crystal  space group  case  functional  remark  result
free-standing (111) slab of nonpolar orthorhombic (Pbcn) HfO<sub>2</sub> with 5 cation layers  -  4.9 × 5.7 × 5.2 Å cell setting, -3% equibiaxial strain, adsorbate-free  r²SCAN+rVV10  not checked against measurements; the film left that phase as it relaxed, and what it became depends on the search  separation of cation layers 1 and 2 (layer 1 outermost, mean of the two faces) 2.888 angstrom; separation of cation layers 2 and 3 (layer 1 outermost, mean of the two faces) 2.933 angstrom
surface-bound Co(CH<sub>3</sub>NC(CH<sub>3</sub>)NCH<sub>2</sub>) on the aluminum/cobalt-terminated (110) facet of CoAl  -  -  rev-vdW-DF2  the program warned about an electronic state  d(N_ads–Co_surf), shortest 2.08 angstrom; length of the C–H bond in the adsorbed state 1.22 angstrom; longest C-N bond length in the adsorbate 1.47 angstrom; adsorbate C–C bond length 1.50 angstrom; length of the Co–N bond in the adsorbed state 1.91 angstrom
clean (110)-oriented RuO<sub>2</sub> surface  -  reaction aniline → NHPh* + H* (by N-H scission), 10 Pa gas pressure, 1.18 nm² cell  transition-state theory on rev-vdW-DF2//r²SCAN+rVV10  this method missed its lab check on sticking probabilities; its electronic state is in doubt; r2SCAN+rVV10's magnetism here may be an artefact  common logarithm of the forward reaction rate coefficient (per second, from the adsorbed state) at 250 °C 11.0
bare (-111) surface of monoclinic ZrO<sub>2</sub>  -  Cl atom (bonded to Zr of the surface) of reacted HCl (split into Cl (on Zr) and H (on O)), coverage 0.75 × 10¹⁴ cm⁻²  r²SCAN ΔSCF on r²SCAN+rVV10 geometries  its lab check passed, but had no case like this; other products may be lower  chlorine 2p3/2 ionisation energy referred to the adsorbate-free surface's vacuum level after calibration against a single measured line 203.24 eV
ZnO  -  substitutional iridium on the zinc site (Ir<sub>Zn</sub>)  DFT (r2SCAN)  -  shortest Ir–O bond length, q = +3 1.87 angstrom; off-center displacement of Ir (charge state +3) 0.29 angstrom; shortest Ir–O bond length, q = +2 1.96 angstrom; off-center displacement of Ir (charge state +2) 0.34 angstrom; shortest Ir–O bond length, q = +1 2.00 angstrom; off-center displacement of Ir (charge state +1) 0.34 angstrom
In-Zn-O in the amorphous phase (In:Zn at. ratio 1:1)  -  Zn atom (bonded to 5 O; 3.98 Å from the defect) at interstitial H (charge -1; as H on metal; nearest metals Zn at 1.8 Å, In at 1.9 Å, Zn at 2.0 Å, Zn at 3.0 Å and In at 3.1 Å)  HSE06 on r²SCAN geometries  such values missed their lab check; a learned potential made the glass; it may ionize in a larger cell; usually not the lowest form at this charge; the sign means little, as η is near 1  nuclear quadrupole coupling constant C_Q of ⁶⁷Zn -16.0 MHz
sellaite (MgF<sub>2</sub>)  -  substitutional tungsten on the magnesium site (W<sub>Mg</sub>)  hybrid DFT (HSE06)  spin-orbit coupling matters here, and is left out; less sure for a partly filled d or f shell; the host's gap may be too narrow  trap level E<sub>t</sub> − E<sub>v</sub> (2+/+) 3.76 eV; trap depth E<sub>c</sub> − E<sub>t</sub> (2+/+) 5.70 eV; trap level E<sub>t</sub> − E<sub>v</sub> (+/0) 7.81 eV; trap depth E<sub>c</sub> − E<sub>t</sub> (+/0) 1.66 eV
Si-Si bond cleavage in Si(OH)<sub>3</sub>-SiH<sub>3</sub> (a cluster model of silicon) by H<sub>3</sub>PO<sub>4</sub> in aqueous solution  -  with 3 extra explicit water molecules and 1 M etchant, via an associative route  PBE0-D3(BJ)/SMD//B3LYP-D4  this method missed its lab check  Gibbs free energy of the reactant complex relative to the separated reactants at 25 °C 12.0 kJ mol⁻¹; Gibbs free energy of the intermediate (adduct) relative to the separated reactants at 25 °C 52.4 kJ mol⁻¹; second transition-state free energy at 25 °C for silicon–silicon bond cleavage with 3 hydrogen transfers, referenced to infinitely separated reactants 94.5 kJ mol⁻¹; relative Gibbs energy of the post-reaction complex (25 °C, separated reactants as zero) -83.0 kJ mol⁻¹
low-density a-InGaZnO<sub>4</sub> (ρ = 5.24 g/cm³)  -  O atom (bonded to 1 In and 2 Ga at 1.84 to 2.30 Å), pristine structure from quench run 8  HSE06 on r²SCAN geometries  such values missed their lab check; a learned potential made the glass  ¹⁷O quadrupolar coupling constant C_Q 5.36 MHz
electron-induced heterolytic cleavage SiCl<sub>2</sub>(NH<sub>2</sub>)<sub>2</sub> → SiCl(NH<sub>2</sub>)<sub>2</sub>⁺ + Cl⁻ in the gas phase  -  -  CCSD(T)//ωB97X-D3(BJ)  not checked against measurements  thermochemical threshold at 0 K 7.59 eV
CdTe  F-43m  manganese replacing cadmium at the intrinsic stacking fault on the (111) plane, charge state 0  PBEsol on r²SCAN geometries  not checked against measurements  segregation energy at the site closest to the fault plane (negative = bound) -0.001 eV
gaseous TiBr⁻  -  anion of: titanium monobromide  ωB97M-V//ωB97X-D3(BJ)  -  spin multiplicity of the ground state 3
clean copper (100) surface  -  ordered monolayer of the carboxylic acid C11H5F17O2 (R-COOH → RCOO* + ½ H2, R = 1H,1H,2H,2H-perfluorodecyl), 3.16 molecules per square nanometre, with 1 in the computational cell  r²SCAN+rVV10 on rev-vdW-DF2 geometries  not checked against measurements  energy of reaction per attached molecule starting from the unfunctionalised substrate and the gas (negative if downhill) -1.87 eV; bare-surface work function Φ<sub>0</sub> 4.66 eV
CCN(ads) → C2(ads) + N(ads) on Si-terminated IrSi(011) (axes b < a < c)  -  -  optB88-vdW//rev-vdW-DF2  the same calculation in rev-vdW-DF2 missed its lab check; a much lower path may exist  barrier height from the adsorbed reactant to the transition state 2.72 eV
beta-Si<sub>3</sub>N<sub>4</sub>  -  hydrogen–vacancy complex (H<sub>i</sub>–V<sub>N</sub>), charge -3, Cs symmetry, local vibrational mode: the 2nd highest of 2, a bend or wag of H across its bond to Si, in a phonon gap  RPBE at r²SCAN's lattice  its lab check passed, but had no case like this  vibrational frequency in the harmonic approximation 772 cm^-1
SrNiSn<sub>3</sub>  I4mm  r2SCAN-optimized geometry  LAK  -  ρ₀λ product along a (constant mean free path approximation) 18.7 ×10⁻¹⁶ Ω m²; product of bulk resistivity and electron mean free path for current along c, with constant mean free path 23.8 ×10⁻¹⁶ Ω m²; product of bulk resistivity and electron mean free path ρ<sub>0λ</sub> (constant λ, conductivity averaged over directions) 20.1 ×10⁻¹⁶ Ω m²